[PBE] CuP2 (P21/c, monoclinic), +1% biaxial strain in the (010) plane, other dimensions held: elastic strain energy = 1.496 meV/atom
[PET-OMat-S+D3(BJ) (machine-learned potential)] K2TeO3 (P-3, trigonal), -1.5% biaxial strain in the (0001) plane: elastic strain energy = 2.107 meV/atom, ⟨σ∥⟩ (tension positive) = -1.146 GPa
[PBEsol] Al2Ga2InSb5 (Imm2, orthorhombic), +2% biaxial strain in the (100) plane: elastic strain energy = 7.479 meV/atom, ⟨σ∥⟩ (tension positive) = 1.977 GPa
[rev-vdW-DF2] h-BN (P63/mmc, hexagonal), +2.4% uniaxial strain along [11-20]: elastic strain energy = 12.80 meV/atom, tension-positive uniaxial stress = 18.87 GPa